Simulation summary

melt-quenched TiN interlayer about 10 Å thick between bcc Mo(110) electrodes, lowest-energy of 3 small samples, layers listed bottom to top, close-packed rows parallel
functional: r²SCAN
remark: this method missed its lab check; a learned potential made the glass; the film has reacted with the leads
rigid work of separation at the weakest rigid cut: 4.89 J m-2
W_sep (relaxed) at the weakest rigid cut: 3.26 J m-2
W_sep (rigid), lower Mo to TiN: 6.79 J m-2
rigid work of separation between the TiN and the upper Mo: 4.99 J m-2

the hcp Ru(0001) / about 10 Å of melt-quenched W5Si3 / hcp Ru(0001) junction, the lowest in energy of 3 small samples, listed from the bottom up, close-packed rows parallel
functional: r²SCAN
remark: this method missed its lab check; a learned potential made the glass
rigid work of separation at the weakest rigid cut: 4.91 J m-2
W_sep (relaxed) at the weakest rigid cut: 3.85 J m-2
W_sep (rigid), lower Ru to W5Si3: 5.25 J m-2
rigid work of separation between the W5Si3 and the upper Ru: 5.17 J m-2